Computed values

CaMgSi<sub>2</sub>P<sub>4</sub> (No. 82) was studied in DFT-LDA (remark: doubtful: it includes the strain energy of another functional's geometry), where its ΔH<sub>mix</sub> relative to MgSiP<sub>2</sub> (I-42d) and CaSiP<sub>2</sub> (I-42d) equals 46.06 meV/atom.
Within GGA-PBEsol, Mg<sub>2</sub>HfZrCu<sub>4</sub> (No. 123) is found to have an elastic stiffness coefficient c<sub>33</sub> of 163.4 GPa, an elastic stiffness coefficient c<sub>44</sub> of 72.78 GPa, a Poisson's ratio (Voigt–Reuss–Hill average) of 0.294, a v<sub>L</sub> (polycrystal) of 4.941 km s⁻¹, a polycrystalline transverse sound velocity of 2.669 km s⁻¹ and a Debye temperature (elastic) of 355.3 K.